## monoclinic HfO2 [P21/c], C on O's site next to Zr on Hf's site, charge +3, spin 1/2, on the O site with 3 Hf at a mean 2.08 Å, about C1 symmetry, nucleus: O with 1 C at 1.38 Å, 1 Hf at 2.19 Å and 1 Zr at 2.22 Å, 1.38 Å from the atom with the most spin
DD-PBE0 on HSE06 geometries results
isotropic ¹⁷O hyperfine coupling a: -11.0 MHz
axial ¹⁷O hyperfine coupling b (A∥ = a + 2b): -18.7 MHz
quadrupole coupling eQVzz/h of ¹⁷O: -7.34 MHz
net spin on the atom (in its Voronoi cell): 0.107 electrons

## reorganized amorphous SiO₂ surface with free OH sites after HF adsorption to a coverage of 4.1 nm⁻², surface unit cell of 1.45 nm²
rev-vdW-DF2//r2SCAN+rVV10 results
remark: a rebuilt layer, which a real surface needn't reach; one patch of a glass that a learned potential made
shift of the vacuum level from the unmodified surface (against the potential deep in the slab): -0.22 eV

## hydroxylated α-Al2O3(0001), with 15.3 bridging OH per nm², O atom (in C4H10AlO4; bonded to H and O; accepting an H bond from O, donating an H bond to O) of the adsorbed product of the step O-AlMe(OiPr)* + O3 → O-AlMe(OCMe2-OOOH)* (earlier: AlMe2(OiPr) monomer binds at O-H and loses Me as CH4), coverage 0.73 per nm²
r2SCAN on r2SCAN+rVV10 geometries results
remark: the product may have lower forms; less sure, as electrons probably drifted into a level that the hole pulls down
Bader charge of O (with the core hole, counting its charge): -0.41 e
adsorbate's gain of Bader electrons with the core hole (which overstates the charge transfer): 0.09

## pristine (1̄11) facet of m-ZrO₂, surface O atom (bonded to 2 Zr, and to C of the adsorbate; 0.1 Å above the adsorbate-free surface's top heavy atom) beside intact adsorbed CoCp(CO)2, θ = 0.75 nm⁻²
r2SCAN ΔSCF on r2SCAN+rVV10 geometries results
remark: its lab check passed, but had no case like this
initial-state part of the O 1s shift (relative to the substrate's own line): 0.71 eV

## Si₂Cl₆ adsorbate on the silicon-terminated (110) face of Mo₃Si already covered by 8.9 additional silicon atoms per square nanometer, 1.35 nm² surface supercell
RPBE//rev-vdW-DF2 results
remark: the same calculation in rev-vdW-DF2 missed its lab check on clean surfaces
adsorption energy (negative if bound): 0.42 eV

## SiO₂-covered Si(001), O atom (bonded to 2 Si at 1.62 Å with an angle of 132°; 3.2 Å from the defect's centre; 3.0 Å into the amorphous SiO2 from the interface) at a Si dangling bond (backed by three Si, a model of the Pb1 centre) with added CH3 (charge 0; 0.5 Å into the amorphous SiO2 from the interface) in a stack
r2SCAN ΔSCF on HSE06 geometries results
remark: atoms' shifts narrowly missed their lab check; one small model of the interface
core-level O 1s binding-energy shift (relative to the mean line inside the amorphous SiO2 without the defect): -0.22 eV

## the aqueous cleavage of the Mo-O bond of MoO2(OH)-OMoO2OH (a cluster model of MoO3) by HF, no further explicit waters, etchant at 1 mol/L, a path on which the metal first binds the new group
ωB97M-V/SMD//B3LYP-D4 results
remark: this method missed its lab check; the metal has fewer neighbors than in many solids, so may react far more easily than its film; the metal may hold too few waters; ωB97M-V's barriers on metals are below measured ones; forms with a further bridge, which can be much lower, were left out
gas-phase electronic part of the Gibbs energy barrier at 25 °C: -14.8 kJ/mol
continuum solvation part of the Gibbs energy barrier at 25 °C: 22.2 kJ/mol
zero-point part of the Gibbs energy barrier at 25 °C: 0.0 kJ/mol
thermal enthalpy part of the Gibbs energy barrier at 25 °C: -3.9 kJ/mol
entropic (-TΔS) part of the Gibbs energy barrier at 25 °C: 38.2 kJ/mol

## an O vacancy with added 2 H near the interface of SiO2 on the polar faces of 4H-SiC, 3.1 Å into the amorphous SiO2 from interface 1, the Si face, (0001), of 4H-SiC against SiO2
TASK results
remark: one site in one model; one charge is only metastable; its depth differs with its charge; the same calculation in HSE06 missed its lab check
transition level above valence band of 4H-SiC (+2/0): -0.08 eV